First-principles data

Ge(100)-(2×1) with every dimer capped by one OH and one H, the OH groups aligned on one side of the row, surface Ge atom (bonded to 3 Ge, and to Cl of the adsorbate; 1.7 Å below the adsorbate-free surface's top heavy atom) beside reacted Cl2 (split into Cl (on Ge) and Cl (with no bond to the surface)), adsorbed at an areal density of 0.78/nm² / r2SCAN on r2SCAN+rVV10 geometries (remark: other products may be lower) / ground-state Bader charge of Ge 0.44 e / Bader atomic charge q(Ge) in the core-hole final state, hole charge counted 0.19 e